Simulation summary

Within r2SCAN, Tb2Ni2Al in Immm is found to have a heat of formation of -0.54 eV per atom.
Ta3HfCu3O12 in #148 was studied in r2SCAN (remark: the magnetic order is undecided), where its net spin moment equals 0.11 Bohr magnetons per atom.
Cs2BaTe2 in P-3m1 was studied in r2SCAN+rVV10, where its heat of formation equals -1.49 eV per atom.
SrSc2AsS2 in P-3m1 was studied in r2SCAN, where its surface energy γ of the lowest-energy face in its most stable termination equals 0.58 J/m^2 and its Φ (lowest-energy face, lowest-energy termination) equals 2.55 eV.
The (001) surface of powellite (MoCaO4) was studied in r2SCAN+rVV10, where its surface energy equals 0.72 J/m^2.
Within r2SCAN+rVV10, the (10-14) surface of Ag2BaGeS4 in #152 is found to have a surface energy of 0.56 J/m^2.
Co8OsO4(SO4)7 in Pm was studied in HSE06, where its heat of formation equals -1.45 eV per atom.
Within r2SCAN+rVV10, the (11-24) surface of BiAuBa in #194 is found to have an E_vac − E_VBM of 3.61 eV.
Within r2SCAN+rVV10, Sr2LiSbTe in #194 is found to have a modulus of rigidity of 27 GPa and a Young's modulus (Y) of 65 GPa.
Within r2SCAN+rVV10, In2Cd2Te5 in #5 is found to have a modulus of rigidity of 14 GPa and a Young's modulus (Y) of 36 GPa.
Hg2Hf2Zr2N3 in P-3m1 was studied in r2SCAN, where its theoretical VBM–CBM gap equals 0.00 eV.
Y24FeSi7 in Pm was studied in r2SCAN, where its V/N equals 28.0 Å3/atom.
Within r2SCAN, ScZr3C4 in I4/mmm is found to have a net spin moment of 0.00 Bohr magnetons per atom.
Within r2SCAN, Nd4Si2O7Te2S in #141 (face: (0 0 1)) is found to have an area-weighted mean surface energy from the Wulff construction of 0.62 J/m^2, a surface area fraction of the dominant form on the equilibrium crystal shape of 94 %, a Wulff shape flatness of 1.26, a crystal elongation from the Wulff construction of 1, an ECS sphericity of 0.85 and an E_f of a 5 nm nanoparticle of -2.872 eV per atom.
InTlP2 in #160 was studied in r2SCAN, where its density ρ equals 5.94 g/cc, its E_hull (compound itself excluded from the hull) equals 103 meV/atom and its cohesion energy equals 2.93 eV per atom.
Zr2Fe2GeSi in P-6 was studied in r2SCAN, by a search for non-collinear orders, where its total magnetization from a noncollinear calculation equals 0.00 μB per formula unit.
Within HSE06, phenakite-type MoLi2O4 is found to have a theoretical VBM–CBM gap of 5.95 eV.
Al8Mg8LaSr2CsN16 in #87 was studied in r2SCAN, where its bulk modulus equals 138 GPa.
Within r2SCAN, Al4TaTiLi2 in #123 is found to have a net spin moment of 0.00 Bohr magnetons per atom.
GaBO3 in #15 was studied in HSE06, where its theoretical smallest direct gap equals 5.74 eV.
AlPd3Sr3H12 in #166 was studied in r2SCAN, where its density ρ equals 4.82 g/cc, its E_hull (compound itself excluded from the hull) equals 118 meV/atom, its cohesion energy equals 3.00 eV per atom and its N(E_F) equals 0.11 per eV per atom.
Within r2SCAN, the (001) surface of AlCsSi in #129 is found to have a surface energy of 0.04 J/m^2.
Within r2SCAN+rVV10, the (010) surface of SnMgLi2Se4 in #31 is found to have an E_vac − E_VBM of 6.06 eV.
Interstitial H in zinc-blende BP in F-43m was studied in the study of a defect in HSE06 (with r2SCAN's lattice and size correction), where its E_C − E_D (HSE06) equals 0.74 eV and its distance of the deepest charge transition level from the closer band edge, calculated with HSE06 equals 0.74 eV.
MgAl2Te4 in I-4 was studied in the study of doping limits (r2SCAN+rVV10, against HSE06's band edges), where its Fermi-level limit for hole doping, measured upward from the top of the valence band equals 0.76 eV, its n-type doping limit below the CBM equals 0.73 eV and its lower of the n-type and p-type doping limits equals 0.73 eV.
Within r2SCAN, Fe2USiC in #63 is found to have a highest magnetic moment on any atom of 1.87 μB, a μ_0M_s of 0.00 T, an unsigned degree of spin polarisation at E_F of 0.00 % and a lowest energy among non-FM spin configurations, referenced to FM of -32 meV per magnetic atom.
Pt17Co12 in #217 was studied in r2SCAN, where its bulk modulus equals 237 GPa.
Ni5O6 in #12 was studied in r2SCAN+U, where its modulus of rigidity equals 90 GPa and its Young's modulus (Y) equals 228 GPa.
Within r2SCAN, Sn3Fe in #64 is found to have a highest magnetic moment on any atom of 2.48 μB, a μ_0M_s of 0.29 T, an unsigned degree of spin polarisation at E_F of 7 % and a lowest energy among non-FM spin configurations, referenced to FM of 5 meV per magnetic atom.
The (021) surface of Zn3Cs4F10 in #64 was studied in r2SCAN, where its surface energy equals 0.38 J/m^2.
The (101) surface of KAgGaAlO4 in Pc was studied in r2SCAN, where its surface energy equals 0.92 J/m^2.
Within r2SCAN, Ru2BaB2 in #139 is found to have a bulk modulus of 97 GPa.